| Formula | Space group | System | Method | Result |
|---|---|---|---|---|
| intermetallic TiNbAl₄ | Amm2 | - | HSE12 | volume 15.7 Å³/atom |
| lithium orthoniobate | I4/mmm | pressurized to 6 GPa | HISS+SOC | calculated band gap 3.29 eV |
| IrAsTe | P2₁3 | - | DFT-HSE06 | energy of formation -0.64 eV/atom |
| intermetallic ZrRhPtAu | Pmmm | - | MS-B86bl | energy of formation -0.85 eV/atom |